Relaxed structures from a DFT study of As on Ge's site at the 90° Shockley partial in Ge (Fd-3m)

They can include metastable forms and reference structures, such as a clean host or a free molecule. Learned potentials proposed many of the starting structures, and made any amorphous part.

The defect in the dipole's cell (AsGe575, charge +1), relaxed in r2SCAN:
576
Lattice="19.6666 -19.7399 -0.006 21.9507 19.7399 -0.0039 0 0 16.0607" pbc="T T T"
Ge 24.106 -13.556 0.04
Ge 19.498 -12.735 0.038
Ge 26.374 -12.687 0.027
Ge 12.455 -10.278 0.036
Ge 19.461 -10.273 -0.006
Ge 14.795 -9.446 -0.001
Ge 32.078 6.056 0.047
Ge 27.414 9.46 -0.003
Ge 29.753 10.293 0.033
Ge 15.846 12.694 0.032
Ge 22.713 12.746 0.04
Ge 18.11 13.568 0.042
Ge 25.024 13.568 0.05
Ge 21.938 -16.853 0.102
Ge 17.293 -16.016 0.095
Ge 17.186 -13.555 0.05
Ge 7.799 -6.943 0.057
Ge 10.131 -6.039 0.051
Ge 10.118 -3.516 0.073
Ge 33.195 -2.999 0.108
Ge 5.274 -2.868 0.117
Ge 36.937 2.883 0.109
Ge 9.039 3.029 0.116
Ge 32.091 3.533 0.067
Ge 4.541 3.731 0.102
Ge 34.411 6.958 0.051
Ge 18.005 16.02 0.1
Ge 24.918 16.03 0.096
Ge 20.273 16.868 0.106
Ge 39.629 -0.41 0.198
Ge 2.585 0.426 0.205
Ge 4.939 -0.408 0.271
Ge 37.276 0.424 0.267
Ge 32.716 -0.62 0.535
Ge 9.485 0.651 0.549
Ge 30.349 -0.638 1.477
Ge 11.861 0.668 1.491
Ge 16.445 -0.412 1.762
Ge 23.395 -0.402 1.821
Ge 18.806 0.416 1.823
Ge 25.754 0.43 1.76
Ge 29.774 -10.227 1.937
Ge 32.1 -7.088 1.949
Ge 25.218 -6.991 1.938
Ge 20.662 -6.161 1.94
Ge 27.521 -6.193 1.923
Ge 27.577 -3.757 1.861
Ge 20.772 -3.699 1.897
Ge 13.729 -3.627 1.898
Ge 29.89 -3.015 1.883
Ge 16.132 -2.861 1.891
Ge 23.104 -2.853 1.886
Ge 19.098 2.868 1.886
Ge 26.073 2.878 1.887
Ge 12.306 3.049 1.862
Ge 28.476 3.642 1.893
Ge 21.431 3.711 1.896
Ge 14.619 3.755 1.875
Ge 14.679 6.194 1.917
Ge 21.543 6.173 1.94
Ge 16.98 6.996 1.94
Ge 10.12 7.098 1.935
Ge 12.43 10.233 1.934
Ge 22.956 -12.731 2.041
Ge 15.97 -10.269 2.012
Ge 22.915 -10.276 1.993
Ge 18.3 -9.452 1.996
Ge 11.289 -9.419 2.045
Ge 25.207 -9.436 1.98
Ge 18.332 -6.987 1.951
Ge 11.303 -6.909 2.046
Ge 34.372 -6.253 2.041
Ge 13.662 -6.112 1.959
Ge 28.546 6.127 1.955
Ge 7.849 6.256 2.047
Ge 30.905 6.924 2.042
Ge 23.873 6.999 1.95
Ge 17.003 9.441 1.984
Ge 30.92 9.434 2.042
Ge 23.908 9.464 1.996
Ge 19.293 10.285 1.995
Ge 26.237 10.282 2.01
Ge 19.256 12.74 2.044
Ge 18.482 -16.845 2.111
Ge 20.773 -16.016 2.101
Ge 13.671 -13.582 2.068
Ge 20.663 -13.56 2.052
Ge 15.997 -12.743 2.052
Ge 6.587 -6.144 2.071
Ge 34.294 -3.825 2.12
Ge 6.506 -3.669 2.111
Ge 36.517 -2.881 2.105
Ge 8.825 -2.767 2.121
Ge 33.385 2.78 2.112
Ge 5.687 2.896 2.12
Ge 35.705 3.682 2.102
Ge 7.909 3.824 2.111
Ge 26.213 12.755 2.051
Ge 21.548 13.572 2.054
Ge 21.437 16.029 2.104
Ge 23.728 16.859 2.112
Ge 1.472 -0.417 2.206
Ge 40.741 0.431 2.199
Ge 36.163 -0.43 2.296
Ge 6.049 0.445 2.302
Ge 8.429 -0.324 2.487
Ge 33.782 0.334 2.482
Ge 12.927 -0.31 3.574
Ge 29.276 0.32 3.578
Ge 26.876 -0.413 3.739
Ge 15.326 0.427 3.744
Ge 19.925 -0.417 3.837
Ge 22.278 0.431 3.836
Ge 28.626 -9.45 3.946
Ge 28.626 -7.032 3.932
Ge 30.94 -6.332 3.935
Ge 24.113 -6.146 3.942
Ge 30.967 -3.933 3.9
Ge 17.281 -3.696 3.905
Ge 24.223 -3.688 3.891
Ge 19.641 -2.871 3.901
Ge 26.545 -2.858 3.871
Ge 12.558 -2.76 3.898
Ge 29.653 2.774 3.888
Ge 15.669 2.873 3.874
Ge 22.564 2.885 3.9
Ge 17.988 3.697 3.898
Ge 24.924 3.711 3.902
Ge 11.257 3.932 3.895
Ge 18.092 6.156 3.942
Ge 11.261 6.333 3.931
Ge 13.575 7.037 3.927
Ge 13.58 9.457 3.949
Ge 26.37 -12.692 4.043
Ge 19.462 -10.273 4.009
Ge 26.336 -10.258 3.993
Ge 14.795 -9.446 4.015
Ge 21.773 -9.446 3.995
Ge 14.824 -6.962 3.971
Ge 21.802 -6.986 3.952
Ge 17.178 -6.162 3.954
Ge 25.029 6.176 3.952
Ge 20.402 6.996 3.953
Ge 27.383 6.974 3.968
Ge 20.435 9.456 3.998
Ge 27.414 9.459 4.013
Ge 15.871 10.263 3.995
Ge 22.746 10.284 4.009
Ge 29.753 10.292 4.048
Ge 21.936 -16.855 4.118
Ge 17.292 -16.016 4.11
Ge 17.186 -13.556 4.065
Ge 24.103 -13.559 4.055
Ge 19.498 -12.735 4.053
Ge 12.455 -10.279 4.051
Ge 7.799 -6.943 4.072
Ge 10.131 -6.039 4.067
Ge 10.118 -3.516 4.089
Ge 33.175 -3.01 4.136
Ge 5.274 -2.868 4.132
Ge 36.936 2.882 4.124
Ge 9.038 3.029 4.131
Ge 32.093 3.529 4.081
Ge 4.539 3.728 4.117
Ge 32.079 6.053 4.061
Ge 34.41 6.957 4.066
Ge 15.843 12.696 4.054
Ge 22.712 12.746 4.055
Ge 18.107 13.569 4.057
Ge 25.023 13.568 4.065
Ge 17.996 16.021 4.113
Ge 24.918 16.029 4.111
Ge 20.268 16.867 4.117
Ge 39.626 -0.411 4.212
Ge 2.584 0.424 4.22
Ge 4.939 -0.408 4.286
Ge 37.272 0.422 4.281
Ge 32.723 -0.633 4.562
Ge 9.485 0.651 4.565
Ge 30.349 -0.655 5.507
Ge 11.861 0.668 5.506
Ge 16.446 -0.412 5.777
Ge 23.399 -0.403 5.835
Ge 18.807 0.416 5.839
Ge 25.76 0.427 5.775
Ge 27.525 -6.185 5.932
Ge 20.779 -3.699 5.91
Ge 27.587 -3.747 5.888
Ge 13.73 -3.627 5.913
Ge 29.896 -3.034 5.871
Ge 16.133 -2.861 5.906
Ge 23.113 -2.854 5.897
Ge 19.099 2.868 5.902
Ge 26.076 2.875 5.901
Ge 12.306 3.049 5.877
Ge 28.479 3.637 5.907
Ge 21.431 3.711 5.912
Ge 14.619 3.757 5.889
Ge 14.678 6.196 5.931
Ge 15.971 -10.269 6.027
Ge 22.915 -10.276 6.008
Ge 29.775 -10.228 5.951
Ge 18.301 -9.452 6.011
Ge 25.206 -9.435 5.995
Ge 32.092 -7.094 5.951
Ge 18.334 -6.986 5.966
Ge 25.225 -6.99 5.953
Ge 20.664 -6.16 5.955
Ge 13.663 -6.112 5.974
Ge 28.547 6.124 5.969
Ge 21.543 6.173 5.956
Ge 16.979 6.998 5.955
Ge 23.873 6.999 5.966
Ge 10.119 7.098 5.951
Ge 17.001 9.442 5.999
Ge 23.908 9.464 6.011
Ge 12.431 10.232 5.955
Ge 19.292 10.286 6.01
Ge 26.237 10.281 6.025
Ge 18.481 -16.846 6.126
Ge 20.772 -16.017 6.116
Ge 13.672 -13.581 6.084
Ge 20.662 -13.561 6.067
Ge 15.998 -12.742 6.067
Ge 22.955 -12.732 6.056
Ge 11.289 -9.42 6.06
Ge 11.303 -6.909 6.061
Ge 34.361 -6.247 6.057
Ge 6.586 -6.144 6.086
Ge 34.305 -3.816 6.126
Ge 6.505 -3.669 6.126
Ge 36.524 -2.882 6.129
Ge 8.824 -2.767 6.136
Ge 33.386 2.783 6.129
Ge 5.686 2.895 6.136
Ge 35.705 3.684 6.117
Ge 7.909 3.823 6.127
Ge 7.848 6.255 6.062
Ge 30.906 6.922 6.056
Ge 30.92 9.433 6.057
Ge 19.254 12.741 6.059
Ge 26.212 12.754 6.067
Ge 21.546 13.572 6.069
Ge 21.433 16.029 6.118
Ge 23.725 16.858 6.126
Ge 1.47 -0.417 6.221
Ge 40.739 0.43 6.213
Ge 36.163 -0.431 6.312
Ge 6.048 0.444 6.317
Ge 8.428 -0.324 6.502
Ge 33.785 0.341 6.496
Ge 12.927 -0.31 7.589
Ge 29.278 0.325 7.588
Ge 26.88 -0.414 7.756
Ge 15.325 0.428 7.76
Ge 28.629 -7.029 7.941
Ge 30.943 -6.324 7.941
Ge 30.954 -3.923 7.903
Ge 17.285 -3.696 7.919
Ge 24.219 -3.687 7.911
Ge 19.647 -2.871 7.915
Ge 26.536 -2.858 7.886
Ge 12.558 -2.76 7.912
Ge 19.928 -0.417 7.852
Ge 22.281 0.43 7.851
Ge 29.652 2.774 7.907
Ge 15.668 2.875 7.889
Ge 22.566 2.884 7.915
Ge 17.987 3.698 7.913
Ge 24.926 3.709 7.916
Ge 11.257 3.931 7.91
Ge 11.261 6.332 7.946
Ge 13.576 7.034 7.944
Ge 19.462 -10.273 8.024
Ge 26.337 -10.258 8.007
Ge 14.796 -9.445 8.03
Ge 21.773 -9.446 8.01
Ge 28.626 -9.447 7.959
Ge 14.825 -6.961 7.986
Ge 21.803 -6.986 7.968
Ge 17.179 -6.162 7.969
Ge 24.113 -6.146 7.955
Ge 18.091 6.157 7.957
Ge 25.03 6.175 7.967
Ge 20.402 6.996 7.968
Ge 27.384 6.971 7.983
Ge 13.58 9.452 7.964
Ge 20.434 9.456 8.012
Ge 27.415 9.457 8.028
Ge 15.87 10.264 8.011
Ge 22.745 10.285 8.024
Ge 21.936 -16.855 8.133
Ge 17.292 -16.016 8.125
Ge 17.186 -13.555 8.08
Ge 24.103 -13.56 8.07
Ge 19.498 -12.735 8.069
Ge 26.37 -12.691 8.058
Ge 12.456 -10.278 8.066
Ge 7.799 -6.944 8.087
Ge 10.131 -6.039 8.081
Ge 10.118 -3.516 8.103
Ge 33.169 -3.014 8.139
Ge 5.272 -2.869 8.147
Ge 36.936 2.882 8.139
Ge 9.038 3.028 8.146
Ge 32.091 3.532 8.096
Ge 4.539 3.728 8.132
Ge 32.079 6.054 8.077
Ge 34.411 6.958 8.081
Ge 29.753 10.291 8.063
Ge 15.84 12.697 8.063
Ge 22.711 12.747 8.07
Ge 18.106 13.57 8.073
Ge 25.022 13.568 8.08
Ge 18.004 16.022 8.131
Ge 24.915 16.029 8.127
Ge 20.273 16.868 8.136
Ge 39.627 -0.411 8.228
Ge 2.583 0.424 8.235
Ge 4.938 -0.408 8.301
Ge 37.273 0.423 8.295
Ge 32.725 -0.636 8.572
Ge 9.485 0.65 8.58
Ge 30.351 -0.655 9.517
Ge 11.861 0.668 9.522
Ge 16.446 -0.412 9.791
Ge 25.761 0.426 9.789
Ge 27.524 -6.185 9.94
Ge 20.778 -3.698 9.929
Ge 27.587 -3.747 9.901
Ge 13.73 -3.627 9.928
Ge 29.896 -3.033 9.883
Ge 16.133 -2.861 9.92
Ge 23.112 -2.854 9.916
Ge 23.4 -0.402 9.852
Ge 18.807 0.416 9.853
Ge 19.099 2.868 9.916
Ge 26.076 2.875 9.918
Ge 12.306 3.049 9.893
Ge 28.479 3.637 9.923
Ge 21.431 3.711 9.926
Ge 14.618 3.757 9.906
Ge 14.677 6.197 9.949
Ge 15.972 -10.268 10.042
Ge 22.915 -10.276 10.023
Ge 29.775 -10.228 9.962
Ge 18.301 -9.452 10.026
Ge 25.206 -9.435 10.009
Ge 32.092 -7.094 9.954
Ge 18.334 -6.986 9.982
Ge 25.225 -6.99 9.966
Ge 20.664 -6.16 9.97
Ge 13.663 -6.112 9.989
Ge 28.547 6.124 9.987
Ge 21.543 6.173 9.97
Ge 16.979 6.997 9.971
Ge 23.873 6.999 9.98
Ge 10.119 7.098 9.965
Ge 17.001 9.442 10.013
Ge 23.908 9.464 10.026
Ge 12.431 10.233 9.969
Ge 19.292 10.286 10.026
Ge 26.237 10.281 10.039
Ge 18.481 -16.846 10.141
Ge 20.772 -16.017 10.132
Ge 13.672 -13.581 10.099
Ge 20.663 -13.561 10.083
Ge 15.998 -12.741 10.082
Ge 22.955 -12.732 10.071
Ge 11.289 -9.419 10.075
Ge 11.303 -6.909 10.076
Ge 34.36 -6.246 10.069
Ge 6.587 -6.144 10.1
Ge 34.303 -3.815 10.129
Ge 6.505 -3.669 10.14
Ge 36.523 -2.881 10.142
Ge 33.386 2.785 10.143
Ge 35.705 3.684 10.132
Ge 7.909 3.824 10.142
Ge 7.848 6.255 10.077
Ge 30.906 6.923 10.072
Ge 30.92 9.434 10.072
Ge 19.254 12.741 10.074
Ge 26.212 12.754 10.081
Ge 21.546 13.572 10.085
Ge 21.433 16.029 10.137
Ge 23.725 16.858 10.144
Ge 8.824 -2.767 10.15
Ge 1.47 -0.417 10.237
Ge 40.74 0.431 10.229
Ge 5.686 2.895 10.15
Ge 36.164 -0.43 10.326
Ge 6.048 0.444 10.332
Ge 8.428 -0.325 10.517
Ge 33.786 0.344 10.503
Ge 12.927 -0.31 11.604
Ge 29.28 0.318 11.6
Ge 26.881 -0.412 11.773
Ge 15.326 0.427 11.774
Ge 28.626 -7.031 11.949
Ge 30.94 -6.33 11.946
Ge 30.965 -3.931 11.907
Ge 17.282 -3.696 11.934
Ge 24.221 -3.688 11.929
Ge 19.642 -2.871 11.93
Ge 26.542 -2.857 11.9
Ge 12.559 -2.76 11.927
Ge 19.926 -0.417 11.867
Ge 22.278 0.431 11.865
Ge 29.653 2.772 11.925
Ge 15.669 2.873 11.904
Ge 22.564 2.885 11.93
Ge 17.988 3.697 11.928
Ge 24.924 3.711 11.931
Ge 11.257 3.932 11.926
Ge 19.462 -10.273 12.039
Ge 26.336 -10.258 12.021
Ge 14.795 -9.445 12.045
Ge 21.773 -9.446 12.025
Ge 28.626 -9.449 11.972
Ge 14.824 -6.961 12.002
Ge 21.802 -6.986 11.983
Ge 17.178 -6.162 11.984
Ge 24.113 -6.146 11.968
Ge 18.093 6.156 11.972
Ge 25.029 6.176 11.982
Ge 11.261 6.334 11.961
Ge 13.575 7.038 11.962
Ge 20.402 6.996 11.983
Ge 27.383 6.975 11.997
Ge 13.579 9.459 11.98
Ge 20.435 9.456 12.027
Ge 27.414 9.459 12.042
Ge 15.871 10.263 12.026
Ge 22.746 10.284 12.039
Ge 21.936 -16.855 12.148
Ge 17.293 -16.016 12.14
Ge 17.186 -13.555 12.096
Ge 24.104 -13.559 12.085
Ge 19.498 -12.734 12.084
Ge 26.371 -12.692 12.073
Ge 12.456 -10.278 12.081
Ge 7.799 -6.943 12.102
Ge 10.131 -6.039 12.096
Ge 10.119 -3.516 12.118
Ge 33.172 -3.008 12.146
Ge 32.091 3.532 12.111
Ge 4.539 3.728 12.147
Ge 32.079 6.055 12.092
Ge 34.411 6.958 12.096
Ge 29.753 10.293 12.078
Ge 15.842 12.696 12.072
Ge 22.712 12.746 12.085
Ge 18.106 13.57 12.089
Ge 25.024 13.568 12.095
Ge 17.996 16.022 12.148
Ge 24.918 16.029 12.142
Ge 5.274 -2.868 12.162
Ge 39.628 -0.411 12.244
Ge 36.936 2.883 12.154
Ge 9.038 3.029 12.161
Ge 20.267 16.867 12.155
Ge 4.939 -0.408 12.316
Ge 2.584 0.424 12.25
Ge 37.274 0.424 12.309
Ge 32.736 -0.63 12.585
Ge 9.485 0.651 12.595
Ge 30.367 -0.63 13.546
Ge 11.861 0.668 13.537
Ge 16.445 -0.412 13.807
Ge 25.755 0.43 13.801
Ge 27.566 -3.758 13.931
Ge 20.773 -3.699 13.942
Ge 13.729 -3.627 13.943
Ge 29.869 -3.015 13.855
Ge 16.132 -2.861 13.935
Ge 23.105 -2.854 13.929
Ge 23.396 -0.402 13.866
Ge 18.806 0.416 13.869
Ge 19.099 2.868 13.931
Ge 26.074 2.878 13.932
Ge 12.306 3.049 13.907
Ge 28.477 3.643 13.936
Ge 21.431 3.711 13.941
Ge 14.619 3.755 13.92
Ge 22.915 -10.276 14.039
Ge 29.774 -10.227 13.977
Ge 18.3 -9.452 14.041
Ge 25.206 -9.436 14.024
Ge 32.098 -7.083 13.959
Ge 18.332 -6.987 13.997
Ge 25.218 -6.992 13.982
Ge 20.662 -6.161 13.985
Ge 27.521 -6.194 13.951
Ge 13.662 -6.112 14.005
Ge 28.546 6.128 14.001
Ge 14.679 6.194 13.962
Ge 21.543 6.173 13.985
Ge 16.98 6.996 13.985
Ge 23.873 6.999 13.995
Ge 10.12 7.098 13.981
Ge 17.003 9.441 14.027
Ge 23.908 9.464 14.041
Ge 12.429 10.236 13.99
Ge 19.293 10.285 14.04
Ge 20.773 -16.016 14.147
Ge 13.672 -13.58 14.114
Ge 20.663 -13.56 14.098
Ge 15.998 -12.741 14.097
Ge 22.956 -12.731 14.086
Ge 15.971 -10.268 14.057
Ge 11.289 -9.419 14.09
Ge 11.303 -6.909 14.092
Ge 34.37 -6.254 14.085
Ge 6.587 -6.144 14.116
Ge 34.294 -3.826 14.135
Ge 35.707 3.685 14.148
Ge 7.849 6.256 14.092
Ge 30.905 6.924 14.087
Ge 30.92 9.435 14.087
Ge 26.237 10.282 14.055
Ge 19.256 12.74 14.088
Ge 26.213 12.755 14.096
Ge 21.548 13.572 14.099
Ge 18.482 -16.845 14.156
Ge 6.506 -3.669 14.156
Ge 36.516 -2.881 14.166
Ge 8.825 -2.767 14.166
Ge 40.741 0.432 14.244
Ge 33.385 2.789 14.159
Ge 5.687 2.896 14.166
Ge 7.909 3.825 14.157
Ge 21.437 16.029 14.15
Ge 23.728 16.859 14.158
Ge 1.472 -0.416 14.252
Ge 36.168 -0.427 14.343
Ge 6.049 0.445 14.347
Ge 8.429 -0.324 14.532
Ge 33.792 0.347 14.518
Ge 12.927 -0.31 15.619
Ge 29.266 0.335 15.615
Ge 26.87 -0.408 15.786
Ge 15.326 0.427 15.79
As 30.945 -3.919 15.93
Ge 17.28 -3.696 15.95
Ge 24.208 -3.688 15.942
Ge 19.641 -2.871 15.946
Ge 26.523 -2.852 15.92
Ge 12.558 -2.76 15.943
Ge 19.925 -0.417 15.882
Ge 22.277 0.432 15.881
Ge 29.65 2.783 15.936
Ge 15.669 2.872 15.919
Ge 22.564 2.886 15.945
Ge 17.988 3.697 15.943
Ge 24.923 3.711 15.946
Ge 11.257 3.931 15.941
Ge 26.339 -10.251 16.037
Ge 21.773 -9.446 16.041
Ge 28.635 -9.445 15.989
Ge 14.824 -6.962 16.017
Ge 21.8 -6.986 15.998
Ge 28.61 -7.02 15.972
Ge 30.945 -6.363 15.975
Ge 17.177 -6.163 15.999
Ge 24.11 -6.147 15.985
Ge 18.093 6.156 15.987
Ge 25.029 6.177 15.998
Ge 11.262 6.333 15.976
Ge 13.576 7.033 15.974
Ge 20.402 6.996 15.998
Ge 27.383 6.975 16.013
Ge 13.582 9.453 15.994
Ge 20.436 9.456 16.043
Ge 15.873 10.26 16.041
Ge 22.746 10.285 16.054
